Computed values

[rMS-RPBEl] Ca2Pd3Au (space group R-3m, rhombohedral): near-Fermi-level density of states (DOS, window half-width ≈ 0.2 eV) = 0.448 states/eV per atom
[DFT (r2SCAN)] BeCd3STe3 (space group R3m): formation energy per atom = -0.5 eV per atom
[hybrid DFT (HSE06)] hexagonal diamond Si (space group P63/mmc), +3% shear strain between [1-100] and [0001]: lowest zone-centre optic mode frequency (negative when imaginary) = 107.9 cm-1
[DFT (r2SCAN)] MoPt4 (space group I4/m, tetragonal), biaxially strained by -1% in the (001) plane: lowest zone-centre optic mode frequency (negative when imaginary) = 116.7 cm-1